Computed values

compound	space group	system	theory	remark	result
Sb atom inserted into amorphous La2O3	-	charge q = +1, EF − E_VBM = Eg/2, mean of the per-cell minimum-energy sites	DD-PBE0 on r2SCAN geometries	not checked against measurements; a learned potential made the glass; the glass settled further in some cells; this method may prefer other sites	insertion energy relative to an isolated Sb atom -2.39 eV
TiSi2O6 in the amorphous state	-	one Xe atom, lowest-energy solute site in one amorphous cell, centred 2.59 Å from the nearest atom of the solute-free host, minimum solute–host separation r(Xe–O) = 2.99 Å	r2SCAN+rVV10	not checked against measurements; a learned potential made the glass; bonds of the glass change; counted from a lower form of the glass	ΔE_sol (free gas → dissolved state, negative if exothermic) 0.48 eV; ΔZPE of dissolution 0.01 eV
molybdenum monocarbide	P-6m2, no. 187	Ge dopant on a Mo site	optB86b-vdW on r2SCAN geometries	not checked against measurements	heat of solution of germanium (references: bulk Ge and bulk Mo) 5.03 eV
RuAl	Pm-3m	Y on Al's site, rich limits set by the pure elements or spontaneous vacancies, ignoring other compounds	r²SCAN	not checked against measurements	solution energy of Y under Ru-rich conditions, relative to bulk Y 0.61 eV; solution energy of Y under Al-rich conditions, relative to bulk Y 2.04 eV
Ti2AlN	P63/mmc	interstitial Cr	optB86b-vdW on r2SCAN geometries	not checked against measurements	Cr defect formation energy (reference: elemental bulk Cr) 3.22 eV
moly disilicide	I4/mmm, no. 139	Ga dopant on a Mo site, chemical potentials bounded by the elemental phases or spontaneous vacancy formation, competing compounds not considered	RPBE on r2SCAN geometries	not checked against measurements; may not be converged with the cell's size	solution energy of Ga under Mo-rich conditions, relative to bulk Ga 4.38 eV; solution energy of Ga under Si-rich conditions, relative to bulk Ga 3.00 eV
intermetallic Mo3Al	Pm-3n, no. 223	Ti dopant on a Mo site, chemical potentials bounded by the elemental phases or spontaneous vacancy formation, competing compounds not considered	PBEsol on r2SCAN geometries	not checked against measurements	solution energy of Ti under Mo-rich conditions, relative to bulk Ti -0.40 eV; solution energy of Ti under Al-rich conditions, relative to bulk Ti -0.72 eV
zirconium disilicide	Cmcm, no. 63	Hf dopant on a Si site, most favorable crystallographically distinct site	r²SCAN	not checked against measurements	heat of solution of hafnium (references: bulk Hf and bulk Si) 1.20 eV
WSi2	I4/mmm	Cl trapped at a vacancy of W, Cl next to 5 Si, including the vacancy's formation, Cl taken from Cl2 gas, removed W referred to the pure element	RPBE on rescaled r2SCAN geometries	not checked against measurements; vacancy energies converge slowly with the cell's size in this crystal	solution energy E_sol excluding zero-point energy 5.90 eV; solution energy with zero-point vibrational energy (ZPVE) evaluated at the r2SCAN level 5.94 eV
Ga2O3 in the amorphous state	-	one triplet O2 molecule, lowest-energy site in one cell, centered 2.13 Å from the nearest atom of the pristine glass, shortest O–O contact 2.50 Å	r2SCAN+rVV10	not checked against measurements; a learned potential made the glass; bonds of the glass change; the search can miss sites where the gas takes an electron or reacts	ΔE_sol (free gas → dissolved state, negative if exothermic) 0.57 eV; ΔZPE of dissolution 0.05 eV
titanium disilicide	Cmcm, no. 63	In interstitial	optB86b-vdW on r2SCAN geometries	not checked against measurements; a lower, disordered structure isn't counted; it pushes an atom of Si off its site	In defect formation energy (reference: elemental bulk In) 5.73 eV
intermetallic RuTi	Pm-3m, no. 221	C interstitial, C at the most stable site, with 2 Ru and 4 Ti neighbors, relative to diamond	RPBE on rescaled r2SCAN geometries	not checked against measurements	solution energy E_sol excluding zero-point energy 1.27 eV
Zn atom inserted into amorphous TiSi	-	initial guess: largest voids, structure relaxed, mean across sites	r²SCAN	not checked against measurements; a learned potential made the glass	formation energy in the Zn-rich limit (bulk Zn reference) 0.55 eV
CoSi	P213	N trapped at a vacancy of Co, N next to 3 Si and 1 Co, including the vacancy's formation, N taken from N2 gas, removed Co referred to the pure element	RPBE on rescaled r2SCAN geometries	not checked against measurements	solution energy E_sol excluding zero-point energy 3.74 eV; solution energy with zero-point vibrational energy (ZPVE) evaluated at the r2SCAN level 3.77 eV
columbium carbide	Fm-3m, no. 225	Ni dopant on a Nb site, chemical potentials bounded by the elemental phases or spontaneous vacancy formation, competing compounds not considered	optB86b-vdW on r2SCAN geometries	not checked against measurements	solution energy of Ni under Nb-rich conditions, relative to bulk Ni 2.77 eV; solution energy of Ni under C-rich conditions, relative to bulk Ni 2.65 eV
tungsten monocarbide	P-6m2, no. 187	N bound to the W vacancy, N in V_W (5 W, 1 C nearby), displaced host C, solution energy with vacancy formation, N from NH3, H2 released, μ_W = elemental W	r²SCAN	not checked against measurements	solution energy E_sol excluding zero-point energy 6.85 eV; dissolution energy including zero-point vibrational energy 6.44 eV
ruthenium monosilicide	Pm-3m, no. 221	Ca dopant on a Ru site, chemical potentials bounded by the elemental phases or spontaneous vacancy formation, competing compounds not considered	optB86b-vdW on r2SCAN geometries	not checked against measurements; may not be converged with the cell's size	solution energy of Ca under Ru-rich conditions, relative to bulk Ca 3.07 eV; solution energy of Ca under Si-rich conditions, relative to bulk Ca 2.46 eV
an extra Ga atom in amorphous SiO2 with one OH group to six Si	-	charge 0, mean over cells' lowest sites	DD-PBE0 on r2SCAN geometries	not checked against measurements; the glass is a bond-switching model	insertion energy relative to an isolated Ga atom -0.76 eV
La atom inserted into amorphous MgSiO3	-	charge q = +1, EF − E_VBM = Eg/2, mean of the per-cell minimum-energy sites	DD-PBE0 on r2SCAN geometries	not checked against measurements; a learned potential made the glass	insertion energy relative to an isolated La atom -6.51 eV
Ti2CN	I41/amd, no. 141	Mn interstitial, alloy with ordered site occupancies	r²SCAN	not checked against measurements	Mn defect formation energy (reference: elemental bulk Mn) 6.83 eV
gold	Fm-3m, no. 225	C interstitial, C at the most stable site, with 4 Au neighbors, diamond reference	PBEsol on rescaled r2SCAN geometries	the same calculation in r2SCAN missed its lab check on heats of solution	solution energy E_sol excluding zero-point energy 4.12 eV
CoSi2	Fm-3m	In on Si's site, rich limits set by the pure elements or spontaneous vacancies, ignoring other compounds	RPBE on r2SCAN geometries	not checked against measurements; may not be converged with the cell's size	solution energy of In under Co-rich conditions, relative to bulk In 1.48 eV; solution energy of In under Si-rich conditions, relative to bulk In 2.10 eV
intermetallic Ru2Al3	I4/mmm, no. 139	Bi dopant on an Al site, lowest-energy inequivalent site, rich limits bounded by the elemental phases or spontaneous vacancy formation, competing compounds not considered	r²SCAN	not checked against measurements	solution energy of Bi under Ru-rich conditions, relative to bulk Bi 1.78 eV; solution energy of Bi under Al-rich conditions, relative to bulk Bi 3.06 eV
titanium monosilicide	Pnma, no. 62	Fe dopant on a Si site	RPBE on r2SCAN geometries	not checked against measurements	heat of solution of iron (references: bulk Fe and bulk Si) 1.45 eV